Formula & Functional & Remark & per-path rate constant for adatom exchange with a surface atom at 25 °C [s⁻¹] & per-path rate constant for adatom exchange with a surface atom at 100 °C [s⁻¹] & per-path rate constant for adatom exchange with a surface atom at 250 °C [s⁻¹] & per-path rate constant for adatom exchange with a surface atom at 400 °C [s⁻¹] \\
\hline
isolated Cu adatom on Cu(100) biaxially stretched by 1.5% & transition-state theory on RPBE with r2SCAN+rVV10's prefactor & not checked against measurements; the prefactor is assumed, and may be tenfold off & 61 & 9000 & 2.7e+06 & 6.3e+07 \\